Q: What does LAK on r2SCAN geometries give for La-doped β-Ga$_2$O$_3$ (C2/m, 8.33% of Ga sites substituted, 3.2×10²¹ cm⁻³) (r2SCAN cell dimensions of the dopant-free crystal, periodic neutral dopants on 6-coordinate sites with O ligands, spin-orbit effects excluded) (remark: not checked against measurements)?
A: The folding-corrected conduction band slope dE/dk relative to the undoped band's, at the energy one electron per dopant would fill up to is 0.99, the spectral weight retained by the unfolded CB at the energy that one electron per dopant would fill it to is 81 %, the La character of the CB (at E$_F$ for 1 e⁻ per dopant) is 1.9 % and the projection of the pristine host conduction band onto the atom the dopant replaces, at the Fermi energy assuming one electron per dopant is 4.0 %.

Q: What does rev-vdW-DF2//r2SCAN+rVV10 give for 2,2,6,6-tetramethyl-3,5-heptanedione (enol) adsorbed on Si(100)-(2×1), with one Cl on each dimer atom (adsorbed without dissociation, 0.42/nm²) (remark: not checked against measurements)?
A: The adsorption energy (negative if bound) is -0.49 eV.

Task: estimate the scalar-relativistic MP2 result for an isolated neutral He–Pt atom pair (lowest unrestricted SCF solution located) (remark: unlike r2SCAN's).
Answer: net number of unpaired spins at a separation of 1.8 Å 0.00

Task: estimate the r2SCAN result for interstitial O in amorphous In-Ga-Zn oxide (In:Ga:Zn = 2:1:1) (at a site where it rests at charge 0 as a peroxide ion, with O bonded to In at 2.25 Å, In at 2.34 Å, and O bonded to In at 2.23 Å, In at 2.29 Å, In at 2.30 Å) (remark: a learned potential made the glass; not checked against measurements, and a related check on crystals missed; a single hole may be bound too weakly; one site in one model; a lower form of another sort isn't counted).
Answer: (-/0) defect level below the bottom of the conduction band 0.26 eV, (2-/-) defect level below the bottom of the conduction band 0.85 eV, (-/0) defect level above the top of the valence band 0.78 eV and (2-/-) defect level above the top of the valence band 0.19 eV

Q: What does r2SCAN give for a Re$_{Al}$ center in AlN (charge state +2, 2 unpaired electrons)?
A: The off-centre shift of rhenium relative to the lattice site is 0.13 Å.

Task: estimate the LAK on r2SCAN geometries result for an O atom (bonded to 2 In and 1 Ga; 2.87 Å from the defect) at an O vacancy holding one H (charge +1; as H on metal; the missing O was bonded to 2 In and 1 Ga; nearest metals Ga at 1.9 Å, In at 2.1 Å, In at 2.7 Å, In at 3.5 Å and In at 3.6 Å) in InGaZnO$_4$ (amorphous) (remark: such values missed their lab check; a learned potential made the glass).
Answer: oxygen-17 quadrupolar coupling C_Q 5.01 MHz

Q: What does HSE06 give for an Ag$_{i}$ center in α-quartz SiO$_2$ in P3$_2$21, No. 154 (charge 0, spin 1/2, about C2 symmetry, nucleus: O with 2 Si at 1.61 to 1.71 Å, 2.58 Å from the atom with the most spin, mean of 2 alike) (remark: this charge is never the stable one)?
A: The ¹⁷O A-tensor eigenvalue of smallest magnitude is -96.4 MHz, the oxygen-17 hyperfine interaction tensor eigenvalue with the middle absolute value is -97.3 MHz, the ¹⁷O A-tensor eigenvalue of largest magnitude is -164 MHz and the core contribution to the ¹⁷O Fermi contact term is 16.8 MHz.

Q: What does LAK + Landauer transport give for Si substituting for Co at the asymmetric 61.9° grain boundary (1 -5 5)/(-7 -1 1) (Σ17) in fluorite CoSi2 (lowest arrangement found, 7.93 antisite atoms per nm²) (remark: the same calculation in r2SCAN missed its lab check on pure metals' clean boundaries; a lower structure may exist; may depend on the cell's size; may not be converged)?
A: The areal resistance is 3.07 fΩ m², the mean electron reflectivity seen from the (1 $\bar{5}$ 5) grain is 71.0 %, the mean electron reflectivity seen from the ($\bar{7}$ $\bar{1}$ 1) grain is 70.6 % and the Landauer conductance divided by cross-sectional area is 0.2309 ×10¹⁵ S/m².

Task: estimate the transition-state theory on ωB97M-V//r2SCAN+rVV10 result for the reaction O-H* + ZrCp(NMe2)3 → O-Zr(C5H5)(NMe2)2* + HNMe2 (first ligand exchange) on hydroxylated α-Al$_2$O$_3$(0001) with 15.3 bridging OH/nm² (lateral cell area of 1.37 nm²) (remark: r2SCAN+rVV10 missed its lab check on barriers).
Answer: log10[k(100 °C)/s⁻¹], starting from the adsorbed state -1.9, log10[k(200 °C)/s⁻¹], starting from the adsorbed state 1.2, log10[k(300 °C)/s⁻¹], starting from the adsorbed state 3.3 and log10[k(400 °C)/s⁻¹], starting from the adsorbed state 4.7

Q: What does harmonic transition-state theory on r2SCAN+rVV10//rev-vdW-DF2 give for the H-transfer step from adsorbed CCOH to the Ru(10$\bar{1}$5) surface, CCOH* → CCO* + H* (remark: the same calculation in rev-vdW-DF2 missed its lab check on barriers)?
A: The base-10 logarithm of the forward reaction rate constant in s⁻¹ at 200 °C is 2.2, the base-10 logarithm of the forward reaction rate constant in s⁻¹ at 300 °C is 4.1, the base-10 logarithm of the forward reaction rate constant in s⁻¹ at 400 °C is 5.4 and the log10 k$_b$ (s⁻¹ per site, unit coverages) at 300 °C is -1.1.

Q: What does HSE06 on r2SCAN geometries give for a Ga atom (neighbours O at 1.89, 1.91, 1.94, 2.00 and 2.04 Å; nearest metal Zn at 2.99 Å; 4.45 Å from the defect) at an O vacancy (charge +1; the missing O was bonded to 2 Ga and 1 Zn; nearest metals Ga at 1.6 Å, Zn at 2.0 Å, Ga at 2.5 Å, Ga at 2.8 Å and Ga at 3.2 Å) in amorphous Ga-Zn oxide (Ga:Zn = 5:1) (remark: a learned potential made the glass; this form is never the stable one in HSE06)?
A: The atomic s spin population ρ$_s$ in the PAW sphere is 0.005 electrons, the p contribution to the atom's net spin in its projector augmented-wave (PAW) sphere is 0.003 electrons and the on-site d spin population (PAW sphere) is 0.001 electrons.

Q: What does r2SCAN give for Ni on In's site in bixbyite In2O3 in Ia-3 (in its lowest form at each charge) (remark: not checked against measurements)?
A: The (0/+) defect level above the top of the valence band is 0.95 eV, the pressure coefficient of ε(+1/0) − E$_V$ is 15 meV/GPa and the pressure coefficient of E$_C$ − ε(+1/0) is 19 meV/GPa.